* rhombohedral Li$_9$Ta$_{11}$N$_{16}$ (R$\bar{3}$m): DFT (r2SCAN) bulk modulus 197 GPa
* RbNb3Mo2O14 (P-3m1): hybrid DFT (HSE06) calculated least direct gap 3.63 eV, calculated band gap with spin-orbit coupling 3.59 eV, density 3.52 g/cm³, energy above competing phases 27 meV/atom